Computed values

## PtAs2, (001)-cut slab, ca. 11 Å thick, outermost arsenic exchanged for phosphorus
LDA results
E_vac − EF: 5.13 eV

## (010)-oriented ordered PdSi0.5Ge0.5 surface (Pmc21), d_slab = 18.5 Å
r2SCAN results
E_vac − EF: 4.33 eV

## (110)-oriented RuNi surface (P4/mmm), d_slab = 10.9 Å
r²SCAN+rVV10 results
E_vac − EF: 4.97 eV

## (11-20)-oriented Ti2CN surface (R-3m), d_slab = 4.5 Å
r2SCAN results
E_vac − EF: 3.85 eV

## PtAuSn2 (P-3m1), (11-20) surface, 4.3 Å film
PBE results
E_vac − EF: 4.13 eV

## TlSbTe2 (R-3m), (11-20) surface, 6.7 Å film
PBE results
E_vac − EF: 4.34 eV

## (110)-oriented TiNbGe4 surface (F222), d_slab = 6.5 Å
PBEsol results
E_vac − EF: 4.44 eV

## (11-20)-oriented NiCuAl surface (P3m1), d_slab = 4.0 Å
r2SCAN results
E_vac − EF: 4.45 eV

## Li4CaN2 (I41/amd), (110) surface, 6.6 Å film
PBEsol results
E_vac − EF: 3.32 eV

## (110)-oriented ZrTi2N2O surface (I4mm), d_slab = 6.6 Å
r2SCAN results
E_vac − EF: 2.19 eV

## TiGeSi (C2/c), (001) surface, 6.5 Å film
PBE results
E_vac − EF: 3.94 eV

## (100)-oriented YSc2In2N5 surface (C2/m), d_slab = 9.4 Å
r2SCAN results
E_vac − EF: 5.07 eV

## (11-20)-oriented NiAuSn2 surface (P-3m1), d_slab = 8.4 Å
r2SCAN results
E_vac − EF: 4.61 eV

## (010)-oriented ordered W0.6Mo0.4 surface (Fmmm), d_slab = 8.9 Å
PBEsol results
E_vac − EF: 4.89 eV

## (001)-oriented Fe2CoPd surface (Cmcm), d_slab = 4.0 Å
PBEsol results
E_vac − EF: 4.80 eV

## MoGe2, (001)-cut slab, ca. 8 Å thick, outermost germanium exchanged for arsenic
PBEsol results
E_vac − EF: 4.81 eV